First-principles data

## low quartz (SiO2), complex formed by H in an interstitial position and a N substitutional on O, charge +1, spin 1/2, about C1 symmetry, nucleus: O with 2 Si at 1.58 to 1.63 Å, 2.7 Å from the atom with the most spin
DD-PBE0 on HSE06 geometries results
isotropic ¹⁷O hyperfine coupling a: -2.63 MHz
axial ¹⁷O hyperfine coupling b (A∥ = a + 2b): -4.89 MHz
quadrupole coupling eQVzz/h of ¹⁷O: -5.49 MHz
net spin on the atom (in its Voronoi cell): 0.024 electrons

## monoclinic InGaZnO4 [P2/m, #10], N substitutional on O, Ga and Zn ordered in rows, charge 0, spin 1/2, on the O site with 2 Ga and 2 Zn at a mean 2.03 Å, about Cs symmetry, nucleus: O with 1 Zn at 2.00 Å and 3 In at 2.15 to 2.16 Å, 2.93 Å from the atom with the most spin
PBEsol on HSE06 geometries results
isotropic ¹⁷O hyperfine coupling a: -7.89 MHz
axial ¹⁷O hyperfine coupling b (A∥ = a + 2b): -5.74 MHz
quadrupole coupling eQVzz/h of ¹⁷O: 0.21 MHz
net spin on the atom (in its Voronoi cell): 0.034 electrons

## zircon-type HfSiO4, oxygen–hafnium divacancy, charge -3, spin 1/2, about Cs symmetry, nucleus: O with 1 Si at 1.63 Å and 2 Hf at 2.19 to 2.28 Å, 1.63 Å from the atom with the most spin
r2SCAN on HSE06 geometries results
remark: in a test radical the isotropic part was over 25% off the all-electron value
isotropic ¹⁷O hyperfine coupling a: -82.2 MHz
axial ¹⁷O hyperfine coupling b (A∥ = a + 2b): -15.1 MHz

## monoclinic HfO2 [P21/c], C on O's site next to Si on Hf's site, charge +3, spin 1/2, on the O site with 3 Hf at a mean 2.08 Å, about C1 symmetry, nucleus: O with 1 Si at 1.75 Å and 3 Hf at 2.20 to 2.42 Å, 2.62 Å from the atom with the most spin
DD-PBE0 on HSE06 geometries results
isotropic ¹⁷O hyperfine coupling a: -7.50 MHz
axial ¹⁷O hyperfine coupling b (A∥ = a + 2b): -2.87 MHz
quadrupole coupling eQVzz/h of ¹⁷O: -2.63 MHz
net spin on the atom (in its Voronoi cell): 0.017 electrons

## baddeleyite (ZrO2), zirconium–oxygen divacancy, charge -1, spin 1/2, on the O site with 3 Zr at a mean 2.09 Å, about C1 symmetry, nucleus: O with 2 Zr at 1.93 to 2.00 Å, 2.82 Å from the atom with the most spin
PBEsol on HSE06 geometries results
remark: this charge is never the stable one
isotropic ¹⁷O hyperfine coupling a: -9.19 MHz
axial ¹⁷O hyperfine coupling b (A∥ = a + 2b): -9.79 MHz
quadrupole coupling eQVzz/h of ¹⁷O: 1.22 MHz
net spin on the atom (in its Voronoi cell): 0.063 electrons

## β-Ga2O3 [C2/m], interstitial N, charge +1, spin 1, about Cs symmetry, nucleus: O with 3 Ga at 1.84 to 1.92 Å, 2.69 Å from the atom with the most spin, mean of 2 alike
r2SCAN on HSE06 geometries results
remark: in a test radical the isotropic part was over 25% off the all-electron value
isotropic ¹⁷O hyperfine coupling a: -10.6 MHz
axial ¹⁷O hyperfine coupling b (A∥ = a + 2b): -2.60 MHz

## wurtzite ZnO, vanadium substitutional on Zn, charge +2, spin 1/2, about Cs symmetry, nucleus: O with 1 V at 1.80 Å and 3 Zn at 2.10 to 2.17 Å, 1.8 Å from the atom with the most spin
HSE06 results
isotropic ¹⁷O hyperfine coupling a: 3.52 MHz
axial ¹⁷O hyperfine coupling b (A∥ = a + 2b): -5.30 MHz
quadrupole coupling eQVzz/h of ¹⁷O: 0.85 MHz
field-gradient asymmetry η: 0.47
net spin on the atom (in its Voronoi cell): 0.002 electrons
net s spin on the atom (in its PAW sphere): -0.001 electrons

## rutile TiO2 [P42/mnm, #136], Ga substitutional on Ti, charge 0, spin 1/2, about C1 symmetry, nucleus: O with 1 Ga at 2.04 Å and 2 Ti at 2.14 Å, with the most spin
r2SCAN on HSE06 geometries results
remark: in a test radical the isotropic part was over 25% off the all-electron value
isotropic ¹⁷O hyperfine coupling a: -96.7 MHz
axial ¹⁷O hyperfine coupling b (A∥ = a + 2b): -118 MHz

## c-In2O3, Ni substitutional on In, charge 0, spin 1/2, on the In site with 6 O at a mean 2.18 Å, about Ci symmetry, nucleus: O with 1 Ni at 1.96 Å and 3 In at 2.20 to 2.27 Å, 1.96 Å from the atom with the most spin, mean of 2 alike
PBEsol on HSE06 geometries results
isotropic ¹⁷O hyperfine coupling a: -6.95 MHz
axial ¹⁷O hyperfine coupling b (A∥ = a + 2b): -1.10 MHz
quadrupole coupling eQVzz/h of ¹⁷O: -4.48 MHz
net spin on the atom (in its Voronoi cell): 0.000 electrons

## sapphire (Al2O3), C substitutional on Al, charge 0, spin 1/2, about C3 symmetry, nucleus: O with 4 Al at 1.85 to 2.00 Å, 3.86 Å from the atom with the most spin, mean of 3 alike
PBEsol on HSE06 geometries results
isotropic ¹⁷O hyperfine coupling a: -8.73 MHz
axial ¹⁷O hyperfine coupling b (A∥ = a + 2b): -0.86 MHz
quadrupole coupling eQVzz/h of ¹⁷O: 2.48 MHz
net spin on the atom (in its Voronoi cell): 0.006 electrons

## HfZrO4 [Pc], Ga on Hf's site, polar orthorhombic phase, Hf and Zr in alternate (001) planes, charge +1, spin 1, about C1 symmetry, nucleus: O with 1 Hf at 2.05 Å and 2 Zr at 2.05 to 2.17 Å, 2.77 Å from the atom with the most spin
HSE06 results
remark: a lower, rearranged state exists
isotropic ¹⁷O hyperfine coupling a: -4.30 MHz
axial ¹⁷O hyperfine coupling b (A∥ = a + 2b): -3.08 MHz
quadrupole coupling eQVzz/h of ¹⁷O: -1.44 MHz
field-gradient asymmetry η: 0.38
net spin on the atom (in its Voronoi cell): 0.033 electrons
net s spin on the atom (in its PAW sphere): 0.001 electrons

## zinc-blende GaAs [F-43m], O on As's site next to a vacancy of Ga, charge 0, spin 1, about Cs symmetry, nucleus: O with 3 Ga at 2.00 Å, part of the defect, 4.43 Å from the atom with the most spin
HSE06 results
isotropic ¹⁷O hyperfine coupling a: 0.19 MHz
axial ¹⁷O hyperfine coupling b (A∥ = a + 2b): 0.10 MHz
quadrupole coupling eQVzz/h of ¹⁷O: 7.56 MHz
field-gradient asymmetry η: 0.02
net spin on the atom (in its Voronoi cell): 0.003 electrons
net p spin on the atom (in its PAW sphere): 0.002 electrons

## 4H-SiC [P63mc], interstitial N next to interstitial O, 4H polytype, charge 0, spin 1/2, about Cs symmetry, nucleus: O with 1 C at 1.36 Å and 3 Si at 1.81 to 2.10 Å, part of the defect, 2.11 Å from the atom with the most spin
r2SCAN on HSE06 geometries results
remark: this charge is never the stable one; in a test radical the isotropic part was over 25% off the all-electron value
isotropic ¹⁷O hyperfine coupling a: -10.4 MHz
axial ¹⁷O hyperfine coupling b (A∥ = a + 2b): -15.7 MHz

## rutile SnO2 [P42/mnm, #136], Mg substitutional on Sn, charge 0, spin 1, about C2v symmetry, nucleus: O with 2 Sn at 2.15 to 2.18 Å and 1 Mg at 2.22 Å, with the most spin, mean of 2 alike
HSE06 results
isotropic ¹⁷O hyperfine coupling a: -25.4 MHz
axial ¹⁷O hyperfine coupling b (A∥ = a + 2b): -66.3 MHz
quadrupole coupling eQVzz/h of ¹⁷O: -14.1 MHz
field-gradient asymmetry η: 0.38
net spin on the atom (in its Voronoi cell): 0.912 electrons
net s spin on the atom (in its PAW sphere): 0.013 electrons

## A-La2O3, vacant La site, charge 0, spin 1/2, about C1 symmetry, nucleus: O with 1 O at 1.33 Å and 5 La at 2.78 to 2.91 Å, 1.33 Å from the atom with the most spin
PBEsol on HSE06 geometries results
remark: a lower, rearranged state exists; the state is in doubt
isotropic ¹⁷O hyperfine coupling a: -13.8 MHz
axial ¹⁷O hyperfine coupling b (A∥ = a + 2b): -58.6 MHz
net spin on the atom (in its Voronoi cell): 0.350 electrons

## orthorhombic Si2N2O [Cmc21, #36], complex formed by a vacant Si site and antisite O on the N sublattice, charge 0, spin 1/2, about C1 symmetry, nucleus: O with 2 Si at 1.62 to 1.64 Å, 3.56 Å from the atom with the most spin
r2SCAN on HSE06 geometries results
remark: in a test radical the isotropic part was over 25% off the all-electron value
isotropic ¹⁷O hyperfine coupling a: -19.8 MHz
axial ¹⁷O hyperfine coupling b (A∥ = a + 2b): -3.04 MHz